DFT results

| Compound | Symmetry | Case | Method | Calculated band-gap energy [eV] |
|---|---|---|---|---|
| Mg2AgAlS4 | I-42m | - | DFT-r2SCAN | 2.95 |
| LaRhAsF | #129 | (1 0 1) surface plane, 10.9 Å thick film | DFT-HSE06 | 0.00 |